Mg+W co-substituted Hf0.5Zr0.5O2 with the tetragonal P42/nmc structure (cation-site fractions: 3.12% Mg, 3.12% W), fully relaxed, single Hf15Zr15MgWO64 SQS
functional: r2SCAN+rVV10
remark: not checked against measurements; the cell is held, and may deform if free
mean optical permittivity: 4.92

P42/nmc-phase Hf0.5Zr0.5O2 with 12.5% V cation substitution compensated by vacancies on 3.12% of the cation sites, fully relaxed, single Zr14Hf13V4O64 SQS
functional: DFT-LDA
remark: not checked against measurements; the tetragonal cell is distorted, and is tetragonal only on average
mean optical permittivity: 5.61

monoclinic (P21/c) ZrO2 with Mn on 9.38% of the cation sites and compensating vacancies on 4.69% of the O sites, stress-free, one quasi-random Zr29Mn3O61 cell
functional: r2SCAN meta-GGA
remark: not checked against measurements
mean optical permittivity: 4.78

polar orthorhombic (Pca21) ZrO2 with Sn on 6.25% of the cation sites, stress-free, one quasi-random Zr30Sn2O64 cell
functional: r2SCAN+rVV10
remark: not checked against measurements
mean optical permittivity: 5.03

monoclinic (P21/c) Hf0.25Zr0.75O2, stress-free, one quasi-random Zr24Hf8O64 cell
functional: r2SCAN+rVV10
remark: not checked against measurements
mean optical permittivity: 4.82

polar orthorhombic (Pca21) HfO2 with Co on 3.12% of the cation sites and compensating vacancies on 1.56% of the O sites, stress-free, one quasi-random Hf31CoO63 cell
functional: DFT-LDA
remark: not checked against measurements; the gap is narrow, which makes responses unsure
mean optical permittivity: 5.19

monoclinic P21/c Hf0.5Zr0.5O2 co-doped with Ga (12.5%) and Nb (12.5%) on the cation sublattice, fully relaxed, single Hf12Zr12Ga4Nb4O64 SQS
functional: HSE06 hybrid DFT
remark: not checked against measurements
mean optical permittivity: 4.51

tetragonal P42/nmc ZrO2 with Y substituting 6.25% of the cation sites and charge-compensating vacancies on 1.56% of the O sites, lattice-matched to the polar phase's (111) plane under -1% biaxial strain, own minimum-energy orientation, cation disorder from a single Zr30Y2O63 SQS
functional: GGA-PBEsol
remark: not checked against measurements
mean optical permittivity: 5.50

tetragonal polymorph of Hf0.5Zr0.5O2 (P42/nmc) with carbon replacing 6.25% of the host cations, fully relaxed, single Hf15Zr15C2O64 SQS
functional: r2SCAN meta-GGA
remark: not checked against measurements; the tetragonal cell is distorted, and is tetragonal only on average
mean optical permittivity: 4.72

vacancy-compensated, anion-doped Pca2₁ Hf0.5Zr0.5O2 with N on 9.38% of anion sites and 4.69% of O sites empty, fully relaxed, single Hf16Zr16O55N6 SQS
functional: HSE06 hybrid DFT
remark: not checked against measurements; the polar phase is strongly distorted; a more distorted form of the stress-free polar phase is lower
mean optical permittivity: 4.79

monoclinic (P21/c) ZrO2 with La on 6.25% of the cation sites and Nb on 6.25% of the cation sites, stress-free, one quasi-random Zr28La2Nb2O64 cell
functional: DFT-LDA
remark: not checked against measurements
mean optical permittivity: 5.40

P42/nmc-phase HfO2 with 12.5% V cation substitution compensated by vacancies on 3.12% of the cation sites, fully relaxed, single Hf27V4O64 SQS
functional: r2SCAN meta-GGA
remark: not checked against measurements; the tetragonal cell is distorted, and is tetragonal only on average
mean optical permittivity: 4.92

polar orthorhombic (Pca2_1) HfO2, Zr on 25% of cation sites, dopants filling adjacent cation planes in turn, planes normal to the polar phase's c axis, fully relaxed Hf24Zr8O64 supercell
functional: HSE06 hybrid DFT
remark: not checked against measurements
mean optical permittivity: 4.49

monoclinic (P21/c) HfO2 with Mg on 9.38% of the cation sites and compensating vacancies on 4.69% of the O sites, stress-free, one quasi-random Hf29Mg3O61 cell
functional: GGA-PBEsol
remark: not checked against measurements
mean optical permittivity: 4.72

tetragonal polymorph of ZrO2 (P42/nmc) with cerium replacing 6.25% of the host cations, lattice-matched to the polar phase's (001) plane under -3% biaxial strain, own minimum-energy orientation, cation disorder from a single Zr30Ce2O64 SQS
functional: DFT-LDA
remark: not checked against measurements
mean optical permittivity: 5.75

tetragonal P42/nmc HfO2 with Al substituting 6.25% of the cation sites and charge-compensating vacancies on 1.56% of the O sites, lattice-matched to the polar phase's (111) plane under 0% biaxial strain, own minimum-energy orientation, cation disorder from a single Hf30Al2O63 SQS
functional: r2SCAN meta-GGA
remark: not checked against measurements; the tetragonal cell is distorted, and is tetragonal only on average
mean optical permittivity: 4.59